compound	space group	method	result
Ag₂Au₇Ge₂	Immm	r²SCAN	ε″ (interband, 0.5 eV) 122; ε″ (interband, 0.75 eV) 68; ε″ (interband, 1 eV) 50; ε″ (interband, 1.25 eV) 30; ε″ (interband, 1.5 eV) 22; ε″ (interband, 2 eV) 16
ZrPd₂Si₂	Cmc2₁	r²SCAN	ε″ (interband, 3 eV) 12; ε″ (interband, 5 eV) 9.3